Calculated properties

* bare Mo(110), surface Mo atom (bonded to 10 Mo, and to C and Ga of the adsorbate; 0.1 Å above the adsorbate-free surface's top heavy atom) beside reacted GaMe3 (split into CH3Ga (on Mo) and 2 × CH3 (on Mo)), coverage 0.89 per nm²: PBEsol ΔSCF on r2SCAN+rVV10 geometries (remark: its lab check passed, but had no case like this; other products may be lower) core-level Mo 3d5/2 binding energy (from the Fermi level, calibrated to one measured line) 227.81 eV, core-level Mo 3d5/2 binding-energy shift (relative to the substrate's own line) -0.09 eV